Calculated properties

According to PET-OMat-S (machine-learned potential), HgCuAgGeTe4 (Ama2, orthorhombic) has a ΔEf of -0.08 eV per atom.
At the PBEsol level, Li3N (P6/mmm) (-1% biaxial strain in the (0001) plane) shows an energy relative to the unstrained structure of 1.104 meV/atom and an avg. in-plane stress (+ = tension) of -1.661 GPa.
At the PBEsol level, Ta3Hf2Cr3C8 (P2/m, monoclinic) ([001] axis strained uniaxially by +1.5%) (remark: doubtful) shows a density of states N(E) averaged over approximately EF ± 0.4 eV of 0.499 states/eV per atom, a spin polarization ratio near the Fermi energy of 32.07 % and an energy relative to the unstrained structure of 3.148 meV/atom.
At the PBEsol level, MnRu3Al2 (P4/mmm) (on the lattice of MnCo3Al2) shows a magnetization M of 0.32 μB/atom.
At the GW (G₀W₀@r2SCAN) level, Al3VO7 (R3m) shows a calculated smallest direct gap of 6.305 eV.
At the rVV10 level, MoSe2 (C2/m) (at 2 GPa) shows a cell volume per atom of 20.7 Å^3/atom.
According to r2SCAN+D3(BJ), InCs2Cl5 (P4/mmm, tetragonal) (remark: doubtful) has a direction-averaged hole mass mh (harmonic mean) of 1.944 m_0.
According to r2SCAN, Hf3GeO8 (Cmmm, orthorhombic) has a cell volume per atom of 10.4 Å^3/atom.
At the r2SCAN level, MnTiSb (P4/nmm, tetragonal) shows a ΔEf of -0.23 eV per atom.
According to DSH, C20H12Br2N4O4 (Cc, monoclinic) has a calculated smallest direct gap of 3.596 eV.
At the RPA@r2SCAN level, Cu2AlBS4 (Fmm2) shows a relative energy E_rel (reference: I-4 ordering) of 39.95 meV/atom.
According to r2SCAN, PtCu (C2) (-3.6% biaxial strain in the (100) plane) has a maximum first-shell Cu–neighbour separation r_max of 2.763 Å and an ε⊥ (normal to the (100) plane) of 3.336 %.
At the AM05 level, Zn4Pt3 (R-3m, rhombohedral) (remark: doubtful: it includes the strain energy of another functional's geometry) shows a ΔEf of -0.42 eV per atom.
At the PBEsol level, Pb3STeSe (C2/m, monoclinic) (under biaxial strain of +2.4% in the (100) plane, other dimensions fixed) (remark: doubtful) shows a direction-averaged hole mass mh (harmonic mean) of 0.133 m_0.
According to HSE06+D3(BJ), C12H6Se6 (C2/c, monoclinic) (at 2 gigapascals) (remark: doubtful: the cell isn't fully relaxed) has a calculated smallest direct gap of 1.604 eV.
According to OFR2, GaMoTi4 (P4/mcc, tetragonal) has a ΔEf of -0.06 eV per atom.
In experiments on unstrained Bi2Te3 (R-3m), the band gap is 0.14 eV (298 K, indirect). According to r2SCAN+D3(BJ), rhombohedral Bi2Te3 (+2.4% [0001] uniaxial strain, lateral dimensions fixed) has a calculated bandgap of 0.85 eV.
Experimentally, NaAlSiO4 (nepheline, P63) has a Poisson's ratio of 0.24 (natural mineral, Southeast Tuva). According to SevenNet-0+D3(BJ) (machine-learned potential), NaAlSiO4 (I-4) has an elastic tensor component C44 of 36.31 GPa, a Poisson's ratio from the Hill-averaged bulk and shear moduli of 0.267, a polycrystalline longitudinal sound velocity of 6.342 km s⁻¹, a transverse acoustic velocity vT in polycrystalline form of 3.576 km s⁻¹ and a Debye temperature from elastic constants of 499.1 K.
At the MACE-MPA-0 (machine-learned potential) level, hcp Cu (P63/mmc, hexagonal) (biaxial ε∥ = +4.5%, (0001) plane) (remark: without LO-TO splitting) shows an ω_max(Γ) of 235 1/cm.
According to PBEsol, CsTlRuF6 (F-43m) has a magnetization M of 0.22 μB/atom.
At the r2SCAN level, AlCu4Ti5 (P4/mmm, tetragonal) shows a cell volume per atom of 14.5 Å^3/atom.
At the r2SCAN-L level, Al3Ru2 (I4/mmm, tetragonal) (+1.5% [100] uniaxial strain, lateral dimensions fixed) (remark: doubtful: the average over energy may be far from the value at the Fermi level itself, and can even change the other way) shows a density of states N(E) averaged over approximately EF ± 0.2 eV of 0.251 states/eV per atom.
At the PBEsol level, Rh4VHf3 (I4/mmm, tetragonal) (lattice fixed to that of Nb3VRh4) shows a calculated bandgap of 0.00 eV.
According to PET-OMat-S (machine-learned potential), Sn2AuNi2 (P3m1, trigonal) has a cell volume per atom of 17.4 Å^3/atom.
At the PBEsol level, CrCs2ClBr5 (I4mm, tetragonal) (spin-unpolarized) shows a density of states N(E) averaged over approximately EF ± 0.4 eV of 0.906 states/eV per atom and a ΔE vs. ferromagnetic start of 886.2 meV per Cr atom.
According to HSE06, Ba2SrWSe6 (C2/m) has an average distance from the Se site to the atoms in its nearest-neighbour shell of 2.506 Å.
According to vdW-DF2, V3Te4 (C2/m) (+4.5% shear strain between [100] and [010]) has a magnetization M of 0.32 μB/atom.
According to TASK, OsMnBaO6 (P312, trigonal) has a magnetization M of 0.56 μB/atom.
At the r2SCAN level, Ti2ZrBa3O9 (Pmm2, orthorhombic) (biaxial ε∥ = +3%, (010) plane) shows a maximum first-shell O–neighbour separation r_max of 2.191 Å and an ε⊥ (normal to the (010) plane) of -1.855 %.
According to PBEsol, K2NaSnOF5 (I4mm) has a calculated bandgap of 2.75 eV.
At the r2SCAN level, Al3FeZr2 (P63/mmc, hexagonal) (remark: not the ground state; doubtful) shows a bulk modulus of 122 GPa.
At the LDA level, BC2V6 (R-3) shows a density of states N(E) averaged over approximately EF ± 0.2 eV of 0.849 states/eV per atom.